BaSr2Ag3P3 [P63/mcm] | r²SCAN | theoretical band gap Eg: 0.62 eV
V2Mo3C5 [P63/mmc] | PBE | volume per atom: 9.8 Å^3/atom